Simulation summary

| formula | symmetry | system | method | remark | result |
|---|---|---|---|---|---|
| fluorinated monoclinic HfO2(-111), with 18.3 F per nm² | - | F atom (bonded to C; one of 3 alike) of intact adsorbed CF3COOH, coverage 0.76 per nm² | HSE06 ΔSCF on r²SCAN+rVV10 geometries | its lab check passed, but had no case like this; the surface is metastable, as it has a lower form; a bond of the surface opens | core-level F 1s binding energy (from the vacuum level of the adsorbate-free surface, calibrated to one measured line) 694.56 eV |
| HfZrO4 | Pc, No. 7 | Si_{Hf}-V_{O} pair, polar orthorhombic phase, Hf and Zr in alternate (001) planes, charge +1, spin 1/2, on the O site with 2 Hf and 2 Zr at a mean 2.19 Å, about C1 symmetry, nucleus: O with 2 Zr at 2.05 to 2.10 Å and 1 Hf at 2.14 Å, 5.09 Å from the atom with the most spin | HSE06 hybrid DFT | this charge is never the stable one | net p spin on the atom (in its PAW sphere) 0.008 electrons |
| thermal Ir ALD process (precursor: Ir(CH2CHCHCH2)(C5H5), reactant: H2O, substrate: Ir(211)) | - | doses: 10 Pa for 2 s then 100 Pa for 10 s, with 5 s purges | a mean-field microkinetic model on optB88-vdW//rev-vdW-DF2 (worse than guessing on published processes) | this model missed its lab check; every site acts as a step edge in the model; the precursor already loosens a ligand as it lands; the model has no sink for the precursor's carbon, so any that stays limits growth; no growth of Ir, with solid C favoured; that may be false, as this functional puts deposition too far uphill | net Ir growth per cycle (100 °C) 0.0064 atoms/nm² |
| O vacancy with added N near the amorphous Al2O3/amorphous InGaZn4O7 interface | - | 0.2 Å from interface 1 on the amorphous Al2O3 side | HISS | one site in one model; a metastable level in HSE06; includes a wider rearrangement of the stack; the same calculation in HSE06 missed its lab check | transition level above valence band of amorphous InGaZn4O7 (+3/+2) 1.15 eV |
| HfO2/SiO2 (IL)/Si(001) | - | O vacancy (charge 0; 0.9 Å into the amorphous SiO2 from the SiO2/HfO2 interface nearest the channel's upper face; nearest its centre are O at 2.4 Å, Hf at 2.5 Å and O at 2.5 Å) in a stack | PBEsol on HSE06 geometries | atoms' shifts narrowly missed their lab check; one small model of the interface; includes a wider rearrangement of the stack; its carriers may lie in a trap of the stack's own; atoms move off their sites; a lower structure may be missing | initial-state O 1s binding-energy shift caused by the defect (one atom 3.1 Å from the defect's centre, the 3rd highest in value of 3 sorts there) 0.01 eV; initial-state O 1s binding-energy shift caused by the defect (one atom 3.1 Å from the defect's centre, the 2nd highest in value of 3 sorts there) 0.10 eV; initial-state O 1s binding-energy shift caused by the defect (one atom 3.1 Å from the defect's centre, the highest in value of 3 sorts there) 0.16 eV; initial-state Hf 4f binding-energy shift caused by the defect (one atom 3.1 Å from the defect's centre) 0.00 eV; initial-state O 1s binding-energy shift caused by the defect (one atom 3.2 Å from the defect's centre, the 3rd highest in value of 3 sorts there) -0.20 eV; initial-state O 1s binding-energy shift caused by the defect (one atom 3.2 Å from the defect's centre, the 2nd highest in value of 3 sorts there) 0.17 eV |
| beta-Si3N4 | - | Si_{N}-Si_{N} pair, defect charge +1, S = 1/2, N positions (3 × Si, d_avg = 1.73 Å) and (3 × Si, d_avg = 1.73 Å), ~C3 point symmetry | HSE06 hybrid DFT | this charge is never the stable one | net spin on all the N atoms 0.28 electrons; net spin on all the Si atoms 0.72 electrons |
| interstitially incorporated O close to where an amorphous Al2O3 film meets a single layer of MoS2 | - | layer: amorphous Al2O3, distance from interface 1: 5.5 Å, bonded atoms: 2 Al + 1 O (charge +1), 3 Al (charge -2) | r²SCAN+rVV10 | one site in one model; shallow levels aren't counted; its depth differs with its charge | stable charge with the Fermi level at the VBM of monolayer MoS2 0.00 e; stable charge with the Fermi level at the CBM of monolayer MoS2 -2 e |
| zinc-blende SiGe | F-43m, No. 216 | Hg_{Si}, an ordered alloy, charge +1, spin 3/2, about Td symmetry, nucleus: Si with 4 Ge at 2.38 to 2.40 Å, 3.96 Å from the atom with the most spin, mean of 12 alike | HSE06 hybrid DFT | the ground state is unsure; probably depends on the cell's size; sensitive to the k-mesh; the isotropic part lacks core polarization | isotropic ²⁹Si hyperfine coupling a 0.61 MHz; axial ²⁹Si hyperfine coupling b (A∥ = a + 2b) -1.27 MHz |
| 2H-MoS2 | P6_3/mmc, No. 194 | V_{S}-H_{i} pair, 2H polytype, at the measured lattice, charge +1, C3v symmetry, local vibrational mode: the 2nd highest of 2, 2-fold degenerate | r2SCAN meta-GGA | - | harmonic wavenumber 778 cm-1; harmonic wavenumber (from the fewer displacements used to compare functionals) 782 cm-1; harmonic wavenumber (D in place of the defect's H) 554 cm-1 |
| RhCl(PF3)2 on Rh(211) with 7.9 preadsorbed NH per nm² | - | cell cross-section 1.78 nm^2 | rev-vdW-DF2 | an adsorbed state may be short-lived; it may split as it lands | shortest bond from adsorbate Rh to surface Rh 2.76 Å; Rh-Cl bond length within the adsorbate 2.48 Å; Rh-P bond length within the adsorbate 2.20 Å; longest F-P bond length within the adsorbate 1.60 Å |
| bare Ru(0001) | - | band of the skeletal bend at C bonded to O and Ru (mixed with the skeletal bend at Ru bonded to C and 9 Ru; 2 modes per cell) at the reacting site after the step W(CO)6 → W(CO)5* + CO*, 1.0 nm² cell | rev-vdW-DF2 | such values missed their lab check in r2SCAN+rVV10; the product may have lower forms | harmonic wavenumber (intensity-weighted mean) 410 cm-1 |
| SiH(CH3)3 adsorbed on Mo(110) precovered with 5.3 Br per nm² | - | 1.12 nm² cell | r²SCAN+rVV10//rev-vdW-DF2 | the same calculation in rev-vdW-DF2 missed its lab check on clean surfaces; the layer rearranges into a higher form than its reference, and a lower one may exist; an adsorbed state may be short-lived; it may split as it lands; it binds differently on the clean surface | change in adsorption energy from the clean surface (positive if weaker) 0.03 eV |
| hafnon (HfSiO4) | - | La_{Hf}-V_{O} pair, charge state +1 | r2SCAN meta-GGA | such values missed their lab check | initial-state O 1s binding-energy shift from the perfect crystal (mean over 2 atoms 3.3 Å from the defect's centre, the highest in value of 3 sorts there) 0.22 eV; initial-state O 1s binding-energy shift from the perfect crystal (one atom 3.5 Å from the defect's centre) 0.82 eV; initial-state O 1s binding-energy shift from the perfect crystal (one atom 4.9 Å from the defect's centre) 0.58 eV; initial-state O 1s binding-energy shift from the perfect crystal (one atom 5.1 Å from the defect's centre) 1.43 eV |
| Cu(CH3C(O)CHC(CH2)O) adsorbed on Al/Cu-terminated η2-CuAl(001) (axes b < c < a) | - | - | rev-vdW-DF2 | - | net Bader charge on the adsorbate -1.81 e; work function change on adsorption (one adsorbate per 1.23 nm²) -0.49 eV; highest harmonic wavenumber of the adsorbate 3097 cm-1 |
| non-crystalline In-Ga oxide of metal composition In:Ga = 1:2 | - | O atom (bonded to 1 In and 2 Ga; 2.58 Å from the defect) at interstitial H (charge -1; as H on metal; nearest metals In at 1.8 Å, In at 1.9 Å, Ga at 2.6 Å, Ga at 3.0 Å and Ga at 3.1 Å) | LAK on r²SCAN geometries | such values missed their lab check; a learned potential made the glass; usually not the lowest form at this charge; includes a lasting rearrangement of the glass | quadrupole coupling C_Q of ¹⁷O 4.69 MHz |
| bare Co(0001) | - | B atom (bonded to 3 Cl, and to 3 Co of the surface) of intact adsorbed BCl3, coverage 1.19 per nm² | RPBE ΔSCF on r²SCAN+rVV10 geometries | its lab check passed, but had no case like this; at best metastable, as a reacted form is lower | core-level B 1s binding energy (from the Fermi level, calibrated to one measured line) 191.81 eV |
| distorted, bare (100) slab of cubic TaN | - | surface Ta atom (bonded to 5 N, and to O of the adsorbate; level with the adsorbate-free surface's top heavy atom) beside intact adsorbed NO, adsorbate coverage of 0.65 per nm² | PBEsol ΔSCF on r²SCAN+rVV10 geometries | its lab check passed, but had no case like this; the thin slab distorts; the surface is metastable, as it has a lower form; the slab is probably too thin, so it may be 0.4 eV off; its calibration, in a metal, may not carry over; a bond of the surface opens | core-level Ta 4f7/2 binding energy (from the Fermi level, calibrated to one measured line) 24.13 eV |
| a shorted capacitor of tetragonal (P42/nmc) ZrO2 (100) between Rh(110) electrodes | - | 8 cation planes thick, clamped to the polar phase's lattice, pseudocubic indices, fourfold axis in the plane along the polar phase's long axis, fcc Rh strained to fit the film, abrupt single-domain model | r²SCAN+rVV10 | the same calculation in HSE06 missed its lab check | electron barrier (mean of both interfaces) 1.79 eV; hole barrier (mean of both interfaces) 2.84 eV |
| aqueous Zr(OH)3-OZr(OH)3 + H3PO4 reaction (Zr–O cleavage, ZrO2 cluster model) | - | 3 additional explicit H₂O, etchant at 1 mol L⁻¹, path starting with binding of the new group at the metal center | ωB97M-V/C-PCM//B3LYP-D4 | this method missed its lab check; the metal has fewer neighbors than in many solids, so may react far more easily than its film; the metal may hold too few waters; ωB97M-V's barriers on metals are below measured ones; forms with a further bridge, which can be much lower, were left out | Gibbs energy barrier at 25 °C (largest rise from the reactants or any minimum reached first, even off the path) 58.5 kJ/mol; log10 of the Eyring rate per bond in s⁻¹ (25 °C, 1 mol/L of etchant) 2.5 |
| GaN | - | In_{Ga}-V_{Ga} pair, net spin moment: 2 μB for charge -1, 1 μB for charge -2, metastable defect configuration for charge -2 | r²SCAN + one-dimensional multiphonon theory with HSE06 coupling | the carrier moves to other atoms on the way, and a lower barrier may exist; other routes probably dominate; such values missed their lab check badly, and real capture can be far faster | direct multiphonon capture cross-section at 300 K (electron capture at charge -1) 3.9e-22 cm² |
| 4H-SiC | - | Au_{i}, 4H polytype, charge 0, spin 1/2, about C1 symmetry, nucleus: C with 4 Si at 1.88 to 1.91 Å, 2.78 Å from the atom with the most spin | HSE06 hybrid DFT | this charge is never the stable one | isotropic ¹³C hyperfine coupling a 18.4 MHz; axial ¹³C hyperfine coupling b (A∥ = a + 2b) 2.96 MHz; net spin on the atom (in its Voronoi cell) 0.036 electrons; net s spin on the atom (in its PAW sphere) 0.003 electrons; net p spin on the atom (in its PAW sphere) 0.012 electrons |
| α-AlF3(01-12) at its fivefold site | - | ligand transfer F* + Zn(C2H5)2 → C2H5* + ZnF(C2H5), which hands C2H5 to a top Al atom (originally bonded to 5 F), 1.92 nm² cell | RPBE//r²SCAN+rVV10 | not checked against measurements | adsorption energy before reaction (negative if bound) 0.47 eV; reaction energy (from the separated reactants to the adsorbed products, before desorption) 1.06 eV; reaction energy (from the separated reactants to the separated products, in the surface's lowest form found) 1.65 eV |
| TiSi2 | Cmcm, No. 63 | isolated 4.28 nm thick (010) slab, 31-atomic-layer slab, Si-terminated on both sides, unrelaxed spacing of 1.99 Å to the subsurface Ti layer, T = 300 K, transport along [100], projected onto atomic spheres | r2SCAN meta-GGA | - | share of the ballistic conductance (layer 13 from the top, Si) 0.5 %; share of the ballistic conductance (layer 14 from the top, Si) 0.5 %; share of the ballistic conductance (layer 15 from the top, Ti) 5.4 %; share of the ballistic conductance (layer 16 from the top, Si) 1.2 %; share of the ballistic conductance (layer 17 from the top, Ti) 5.4 %; share of the ballistic conductance (layer 18 from the top, Si) 0.5 % |
| Y/TiN(100) (single adatom, bare surface) | - | - | r²SCAN+rVV10 | this method missed its lab check on metal adatoms; the program warned about an electronic state | adsorption energy from the free atom (negative if bound) -2.946 eV |
| neutral Ge–S bond hydrolysis in GeH2(OH)–SGeH3 (GeS2 cluster model) in water | - | associative reaction in pure water with 3 more waters included explicitly | PBE0-D3(BJ)/SMD//B3LYP-D4 | this method missed its lab check; rough, as its top isn't a saddle | log10 of the Eyring rate per bond in s⁻¹ (25 °C, in pure water) -1.7 |
| wurtzite AlN | P63mc | Ir on Al's site, charge -2, spin 1, about C3v symmetry, nucleus: Al with 4 N at 1.84 to 1.92 Å, 2.76 Å from the atom with the most spin, mean of 3 alike | HSE06 hybrid DFT | - | quadrupole coupling eQVzz/h of ²⁷Al -4.71 MHz; field-gradient asymmetry η 0.88; net spin on the atom (in its Voronoi cell) 0.017 electrons; net p spin on the atom (in its PAW sphere) 0.001 electrons; net d spin on the atom (in its PAW sphere) 0.004 electrons |
| amorphous phase of In-Ga-Zn-O with 1:4:1 cation stoichiometry | - | In atom (neighbours O at 2.07, 2.09, 2.15, 2.25, 2.30, 2.35 and 2.50 Å; nearest metal Ga at 3.00 Å), melt-quench model no. 5, without defects | r2SCAN meta-GGA | not checked against measurements; a learned potential made the glass | initial-state In 1s binding-energy shift (relative to its element's mean in the defect-free film) -0.50 eV |
| α-cristobalite SiO2(101) with 4.9 single silanols per nm² | - | band of the Si-O stretch of OH bonded to Si (mixed with the bend of OH bonded to Si; motion of the slab's own bonds; the 3rd highest in wavenumber of 3 such; one mode per cell) at the reacting site after the step O-HfBr3* + H → O-HfBr2* + HBr (earlier: HfBr4 binds at O-H and loses Br as HBr), 1.6 nm² cell | r²SCAN+rVV10 | not checked against measurements; the product may have lower forms; less sure, as it couples to atoms that were held | infrared intensity (per cell, field normal to the surface) 22 km/mol |
| perovskite BaTiO3 with 2 Na for Ba and 2 Nb for Ti in 8 formula units | - | one quasi-random cell, stress-free, space group Cm, pseudocubic axes a ≤ b ≤ c | DFT (PBEsol) | not checked against measurements | lattice constant a 3.964 Å; lattice constant b 3.964 Å; lattice constant c 4.027 Å; volume per formula unit 63.27 Å³; mean bond angle at the anions that join octahedra 172.9 degrees; largest deviation of a cell angle from 90° 0.2 degrees |
| TS2 of Si-N scission by HF(aq) (silicon nitride modeled as the cluster SiF3-NHSiH3) | - | 1 further explicit water, etchant at 1 mol/L, associative path; at this point: H transfer | B3LYP-D4/C-PCM | - | Si-N distance (bond to the leaving group) 1.735 Å; magnitude of the imaginary frequency 188 cm-1 |
| 1.5% biaxially expanded Pt(111) | - | - | DFT (PBEsol) | - | work function 5.78 eV |
| bond cleavage in Hf(CH3O)(CH3)* to yield Hf(CH3)* and CH3O* on the Si-terminated HfSi(210) slab (bulk cell with b < c < a) | - | - | rev-vdW-DF2 | - | Hf-O distance in the transition state (breaking bond) 3.24 Å; magnitude of the transition state's imaginary frequency (rigid slab) 54 cm-1; net Bader charge on the adsorbate in the transition state -0.20 e; zero-point correction to the forward barrier -0.01 eV |